DFT results

Formula & Theory & Remark & Relative energy E$_{rel}$ (reference: P41212 structure) [meV per atom] \\
\hline
stishovite (SiO$_{2}$) & DFT (r2SCAN) & doubtful: it includes the strain energy of another functional's geometry & 126.2 \\